Compound; Case; Method; Remark; Electron-impact total ionization cross section (TICS) at 70 eV [Å²]; Electron-impact total ionization cross section (TICS) at 100 eV [Å²]; Electron-impact total ionization cross section (TICS) at 200 eV [Å²]; Electron-impact total ionization cross section (TICS) at 500 eV [Å²]; Electron-impact total ionization cross section (TICS) at 1000 eV [Å²]
gaseous AlCl2(NC4H8); name: dichloro(pyrrolidino)aluminium; binary-encounter-Bethe (BEB) theory on G0W0 levels//ωB97X-D3(BJ); not checked against measurements; 22.4; 21.6; 16.8; 9.71; 5.84
gaseous AlCp; name: (cyclopentadienyl)aluminium; binary-encounter-Bethe (BEB) theory on G0W0 levels//ωB97X-D3(BJ); not checked against measurements; 15.5; 14.6; 11.2; 6.36; 3.81
gaseous AlMe2Ph; name: dimethyl(phenyl)aluminium; binary-encounter-Bethe (BEB) theory on G0W0 levels//ωB97X-D3(BJ); not checked against measurements; 24.2; 23.1; 17.9; 10.3; 6.18
gaseous Sc(NHMe)3; name: tris(methylamido)scandium; binary-encounter-Bethe (BEB) theory on Hartree-Fock orbitals with an ωB97M-V threshold; not checked against measurements; 19.6; 19.1; 15.3; 9.04; 5.49
gaseous SnHEt; name: ethylhydridotin; binary-encounter-Bethe (BEB) theory on G0W0 levels//ωB97X-D3(BJ); not checked against measurements; 11.5; 10.6; 7.92; 4.42; 2.63
gaseous PtCl2(PMe3); name: dichloro(trimethylphosphine)platinum; binary-encounter-Bethe (BEB) theory on Hartree-Fock orbitals with an ωB97M-V threshold; not checked against measurements; 23.6; 22.9; 18.1; 10.6; 6.41
gaseous BMe2(NEtMe); name: (ethylmethylamino)dimethylborane; binary-encounter-Bethe (BEB) theory on G0W0 levels//ωB97X-D3(BJ); not checked against measurements; 19.8; 19.2; 15.1; 8.78; 5.30
gaseous SbH2(NHtBu); name: (tert-butylamido)dihydridoantimony; binary-encounter-Bethe (BEB) theory on Hartree-Fock orbitals with an ωB97M-V threshold; not checked against measurements; 18.3; 17.5; 13.6; 7.83; 4.71